First-principles data

compound; symmetry; theory; remark; calculated lowest unoccupied minus highest occupied band energy on the Brillouin-zone sampling grid (can exceed the band gap, 0 if smaller than 0.1 eV) [eV]
SrSm3Ni2O8; Amm2; r²SCAN; 4f levels left out; 0.62
tetragonal Ta4FeGe3; No. 140; PBE; -; 0.00
monoclinic Gd2OTe2; No. 14; PBE+U; -; 1.48
orthorhombic CsGdGeSe4; No. 19; PBE+U; -; 1.60